Computed values

## silver cluster (n = 4) on a bare InP(110) substrate, lowest flat-lying form
r2SCAN+rVV10 results
remark: the flat form isn't level
minimum Ag-Ag interatomic distance in the cluster: 2.65 Å
nearest-neighbor distance to a surface P atom: 2.46 Å
cluster charge by Bader (QTAIM) partitioning: 0.16 e
Σm_Hirshfeld over the cluster atoms (spin only): 0.0 Bohr magnetons
metal–support adhesion energy of the whole cluster, with the free cluster held in its adsorbed shape (positive if bound): 5.36 eV

## amorphous In-Ga-Zn oxide (In:Ga:Zn = 4:2:3), In atom (bonded to 5 O at 2.06 to 2.23 Å), defect-free, quenched sample 6
LAK on r2SCAN geometries results
remark: such values missed their lab check, which had only other elements; a learned potential made the glass; the sign means little, as η is near 1
¹¹⁵In NMR quadrupolar coupling parameter C_Q: -141 MHz

## zircon-type hafnium orthosilicate, substitutional germanium impurity at the hafnium site (Ge_Hf), charge -2, atom: Ge with 8 O at 2.23 to 2.46 Å, part of the defect
r²SCAN results
ground-state q_Bader(Ge): 1.50 e

## regular Si-Si bond near the SiO₂/Si₀.₇₅Ge₀.₂₅(001) interface with Si₀.₇₅Ge₀.₂₅ strained to Si, 1.6 Å into the Si0.75Ge0.25 from interface 1, total charge 0, reaction: Si-Si + H2 → Si-H + H-Si
r2SCAN+rVV10 results
remark: one path at one site in one model; not checked against measurements
reverse barrier: 1.56 eV

## clean Ru(0001), C atom (bonded to 2 H, N and C; one of 2 alike) of intact adsorbed SiMe3(NEt2), coverage 0.99 per nm²
r2SCAN ΔSCF on r2SCAN+rVV10 geometries results
remark: its lab check passed, but had no case like this
C 1s BE (vs. EF, one-point calibration to experiment): 285.75 eV

## MoCl adsorbed on the Mo(321) surface precovered with 16.2 × 10^14 Si atoms/cm², 1.11 nm² cell
optB88-vdW//rev-vdW-DF2 results
remark: the same calculation in rev-vdW-DF2 missed its lab check on clean surfaces; an adsorbed state may be short-lived
E_ads − E_ads(clean surface), positive if weaker: 0.55 eV

## Ti(CH3CH(CH3)O)(CH3C(CH3)O) adsorbed on Si/Ti-terminated Ti5Si3(0001)
rev-vdW-DF2 results
remark: the program warned about an electronic state
longest intra-adsorbate Ti-O bond length: 2.04 Å
d(C–O) in the adsorbate: 1.45 Å

## reaction SnH₂Cl₂(g) → SnH₂Cl(g) + Cl(g)
CCSD(T)//ωB97X-D3(BJ) results
remark: not checked against measurements
energy required to break the bond at T = 0 K: 3.90 eV

## antipolar orthorhombic (Pbca) HfO2, clamped to the polar phase's (101) plane at -1% biaxial strain, in its own lowest orientation
HSE06 on r2SCAN+rVV10 geometries results
remark: not checked against measurements
computed electronic band gap: 6.07 eV

## the aqueous conversion of [Ga(C2H8N2)2(H2O)2]³⁺ (octahedral, singlet, ligand bound by 4 amine N) to [Ga(C2H8N2)(C2H9N2)(OH)(H2O)]³⁺ (trigonal bipyramidal, singlet, ligand bound by 3 amine N, protonated at amine N), balanced by liquid water; ligand, in any protonation state: ethylenediamine
ωB97M-V/SMD//B3LYP-D4 with no outer waters results
remark: not checked against measurements
ΔG° at 25 °C: 22.8 kJ mol⁻¹

## C₂H₆ on clean β-Ga₂O₃(010), coverage 0.73 per nm², intact
r2SCAN+rVV10 results
remark: the surface is metastable, as it has a lower form
Q_Bader(adsorbate), net: 0.06 e
adsorption-induced vacuum level shift: -0.52 eV

## indium–xenon neutral-atom pair in isolation, lowest electronic state found, spin-unrestricted
scalar-relativistic Hartree-Fock results
remark: unlike r2SCAN's
N↑ − N↓ at 0.8 Å separation: 5

## Co(CH₂CHCH₂)(CO)₃ on Si-terminated CoSi₂(111)
r2SCAN+rVV10//rev-vdW-DF2 results
remark: the same calculation in rev-vdW-DF2 missed its lab check; an adsorbed state has a lower form, perhaps behind a barrier
adsorption energy ΔE_ads (exothermic negative): -0.62 eV
formation energy referenced to solid Co and gas-phase CH₄, H₂O and H₂: 9.80 eV

## non-crystalline SiO₂ of normal mass density from a bond-switching simulation, one triplet O2 molecule, at one cell's lowest site, centred 3.02 Å from the nearest atom of the undisturbed glass, closest contact O to O 3.02 Å, at rest
r2SCAN+rVV10 results
remark: the glass is a bond-switching model; the search can miss sites where the gas takes an electron or reacts
largest harmonic wavenumber of the guest species with the host immobilized: 1630 cm^-1
2nd highest harmonic eigenfrequency of the guest with the glass immobilised: 110 cm^-1
3rd highest harmonic normal-mode frequency of the gas species with the glass network fixed: 100 cm^-1
rigid-host harmonic frequency ω of guest mode 4 (in descending order of frequency): 70 cm^-1
rigid-host harmonic frequency ω of guest mode 5 (in descending order of frequency): 60 cm^-1
rigid-host harmonic frequency ω of guest mode 6 (in descending order of frequency): 50 cm^-1

## cyclo[C(CH2)CCHCHCH] adsorbed on Sc/Si-terminated ScSi(010) (axes c < a < b)
r2SCAN+rVV10//rev-vdW-DF2 results
remark: the same calculation in rev-vdW-DF2 missed its lab check
ΔEf [CH₄(g)/H₂(g) reference]: 6.46 eV

## the gas-phase dissociative ionization e⁻ + TeHCl → TeCl⁺ + H + 2 e⁻
r2SCAN-D4//ωB97X-D3(BJ) results
remark: not checked against measurements
minimum energy thermochemically required for the reaction at 0 K: 11.30 eV

## Zr(NEtMe)4 adsorbed on hydroxylated hexagonal La2O3(0001), with 10.0 OH per nm², coverage 0.83 per nm², intact
ωB97M-V//r2SCAN+rVV10 results
remark: not checked against measurements; one of several forms of this termination; the surface is metastable, as it has a lower form; a bond of the surface opens
adsorbate binding energy Eb (more negative = stronger binding): -2.05 eV

## free-standing (110) film of 5 cation layers cut from zinc blende (F-43m) GaN, indexed on a 4.5 × 4.5 × 4.5 Å cell, bare
one-shot HSE06 on r2SCAN+rVV10 orbitals and geometries results
remark: this method missed its lab check; the k-mesh can miss a band edge
IE from the bulk valence band edge (two-face mean): 6.80 eV

## diamond-cubic Ge (Fd-3m), interstitial N
DD-RSH-CAM results
remark: a further charge may be stable; a lower state may be missing; this method missed its lab check
maximum stable charge state: 0.00 e
minimum stable charge q_min: -1 e

## unsaturated bond on a Si atom bonded to three C atoms, close to the interface of SiO₂ on 4H-SiC(11̄00), 0.3 Å into the 4H-SiC from interface 2, total charge 0, reaction: Si• + H2 → Si-H + H
LC-ωPBE results
remark: one path at one site in one model; the same calculation in HSE06 missed its lab check
Ea,fwd: 0.69 eV

## Hf₀.₅Zr₀.₅O₂ with the monoclinic P21/c structure, Cr acceptors on 6.25% of the cation sublattice, O-site vacancies (1.56%) providing charge compensation, stress-free, one quasi-random Hf15Zr15Cr2O63 cell
DFT-LDA results
remark: not checked against measurements
shortest edge length of the pseudo-cubic unit cell: 5.062 Å
intermediate pseudo-cubic cell parameter: 5.127 Å
longest pseudocubic lattice parameter: 5.238 Å

## amorphous InGaZnO4 (cooled at 270 K/ps), Ga atom (bonded to 4 O; 3.45 Å from the defect) at interstitial H (charge +1; as a hydroxyl; nearest metals Ga at 2.4 Å, Zn at 2.4 Å, Zn at 2.6 Å, Zn at 2.9 Å and Zn at 3.2 Å)
LAK on r2SCAN geometries results
remark: such values missed their lab check; a learned potential made the glass
quadrupole interaction constant C_Q of the ⁷¹Ga nucleus: 16.1 MHz

## monoclinic (P21/c) ZrO2 with Gd on 12.5% of the cation sites, Ti on 6.25% of the cation sites and compensating vacancies on 3.12% of the O sites, stress-free, one quasi-random Zr26Gd4Ti2O62 cell
r2SCAN+rVV10 results
mean static relative permittivity at constant strain: 21.3
ε_min^S (static, smallest principal value): 16.8
intermediate principal component of the static permittivity tensor (clamped): 21.5
largest principal static εr at constant strain: 25.5

## XeF2 adsorbed on hydroxylated wurtzite ZnO(10-10), with 3.0 terminal OH, 3.0 bridging OH and 3.0 H2O per nm², coverage 0.75 per nm², intact
r2SCAN+rVV10 results
remark: not checked against measurements; at best metastable, as a reacted form is lower in r2SCAN+rVV10
adsorbate binding energy Eb (more negative = stronger binding): -0.50 eV

## SiCl adlayer on the Si-terminated ZrSi₂(021) surface (c < a < b), 0.92 nm² cell
rev-vdW-DF2 results
remark: not checked against measurements
coverage-dependent average formation energy per adsorbate, θ = 8.7 nm⁻², relative to SiH₄, HCl and H₂ in the gas phase: -1.17 eV
coverage-dependent average formation energy per adsorbate, θ = 9.8 nm⁻², relative to SiH₄, HCl and H₂ in the gas phase: -1.09 eV

## the aqueous half-reaction [Co(C3H4N2)(H2O)5]³⁺ + e⁻ ⇌ [Co(C3H4N2)(H2O)5]²⁺, ligand, in any protonation state: imidazole
r2SCAN-D4/SMD//B3LYP-D4 with no outer waters and a literature proton hydration energy results
remark: the same calculation in ωB97M-V/SMD missed its lab check; the method's mean absolute error on like measurements is 0.26 V; a ligand is largely a radical, so the oxidation state is only formal; a species may have a lower form
standard electrode potential relative to the standard hydrogen electrode (SHE): 2.07 V

## AlMe2Cl adsorbed on bare NiO(100), coverage 0.73 per nm², intact
r2SCAN+rVV10 results
remark: no Hubbard U
largest C-H bond length change upon adsorption: 0.010 Å

## amorphous ternary oxide containing indium and gallium in a mole ratio of 1 to 1, 13 non-hydroxyl O atoms (those within 4 Å of the defect) at interstitial H (charge -1; as a hydroxyl; nearest metals Ga at 2.5 Å, In at 2.6 Å, Ga at 2.8 Å, In at 3.2 Å and In at 3.3 Å)
r²SCAN results
remark: not checked against measurements; a learned potential made the glass; metals trap two of the electrons, and in HSE06 such forms are almost never as stable as charge +1; without the cell's charged background, about 0.2 eV higher per unit of positive charge
initial-state ⟨EB(defect) − EB(no defect)⟩ for the O 1s level of the same atoms: -0.06 eV

## gaseous AlH2(NEtMe2), name: (ethyldimethylamine)dihydridoaluminium
binary-encounter-Bethe (BEB) theory on Hartree-Fock orbitals with an ωB97M-V threshold results
remark: not checked against measurements
⟨σ_ion v⟩ for Maxwellian electrons at kT_e = 2 eV: 2.1e-15 m³/s
⟨σ_ion v⟩ for Maxwellian electrons at kT_e = 3 eV: 8.7e-15 m³/s
⟨σ_ion v⟩ for Maxwellian electrons at kT_e = 5 eV: 3.5e-14 m³/s
⟨σ_ion v⟩ for Maxwellian electrons at kT_e = 10 eV: 1.4e-13 m³/s

## strontium-doped tetragonal Hf₀.₅Zr₀.₅O₂ (space group P42/nmc) with Sr on 6.25% of its cation sites and compensating vacancies on 3.12% of its O sites, stress-free, one quasi-random Hf15Zr15Sr2O62 cell
HSE06 on r2SCAN+rVV10 geometries results
remark: not checked against measurements; the tetragonal cell is distorted, and is tetragonal only on average
highest occupied state relative to that of the ferroelectric Pca2_1 phase (anion alignment): -0.04 eV
conduction band edge relative to that of the polar Pca21 phase, with levels aligned at the anions: 0.42 eV

## gas-phase dissociative ionization e⁻ + SnCl4(NMe3) → SnCl3(NMe3)⁺ + Cl + 2 e⁻
r2SCAN-D4//ωB97X-D3(BJ) results
remark: not checked against measurements
minimum energy thermochemically required for the reaction at 0 K: 9.92 eV

## non-crystalline In₂O₃, In atom (bonded to 6 O at 2.12 to 2.26 Å), defect-free, quenched sample 4
HSE06 on r2SCAN geometries results
remark: such values missed their lab check, which had only other elements; a learned potential made the glass
¹¹⁵In NMR quadrupolar coupling parameter C_Q: 164 MHz